LiGaS2 (Pna21) by r2SCAN+rVV10 -> enthalpy of formation -1.19 eV/atom
LiNbN2 (P21/m) by r2SCAN+rVV10 -> enthalpy of formation -1.15 eV/atom
lead tin oxide (PbSn₅O₆) (P4mm, #99) by hybrid DFT (HSE06) -> enthalpy of formation -1.18 eV/atom
B₂Cu₂S₅Zn (C222₁, #20) by DFT (PBE) -> enthalpy of formation -0.42 eV/atom